Simulation summary

Formula; System; Theory; Remark; Result
two-atom system of uncharged Be and Ne in free space; lowest-energy electronic solution found, vs. two non-interacting atoms; scalar-relativistic MP2; not checked against measurements; "E_int at R = 0.6 Å 82.26 eV; E_int at R = 0.7 Å 46.40 eV; E_int at R = 0.8 Å 26.48 eV; E_int at R = 0.9 Å 15.44 eV; E_int at R = 1 Å 9.290 eV; E_int at R = 1.1 Å 5.851 eV"
two-atom system of uncharged Mo and Te in free space; lowest-energy electronic solution found, vs. two non-interacting atoms; scalar-relativistic ωB97M-V; not checked against measurements; E_int at R = 2.4 Å -2.232 eV
an isolated pair of neutral Mn and In atoms; lowest electronic state found, relative to the separate atoms; scalar-relativistic PBE0; not checked against measurements; "E_int at R = 0.3 Å 7869.5 eV; E_int at R = 0.35 Å 5297.3 eV; E_int at R = 0.4 Å 3697.7 eV; E_int at R = 0.45 Å 2670.0 eV; E_int at R = 0.5 Å 1968.6 eV; E_int at R = 0.6 Å 1055.8 eV"
two-atom system of uncharged Mg and Si in free space; lowest-energy electronic solution found, vs. two non-interacting atoms; scalar-relativistic CCSD(T); not checked against measurements; "E_int at R = 1.4 Å 13.07 eV; E_int at R = 1.5 Å 9.474 eV; E_int at R = 1.6 Å 6.555 eV; E_int at R = 1.8 Å 2.636 eV; E_int at R = 2 Å 0.539 eV; E_int at R = 2.2 Å -0.453 eV"